Within r2SCAN+rVV10, CuSbTe2 [Pnma] is found to have a bulk elastic modulus of 41 GPa.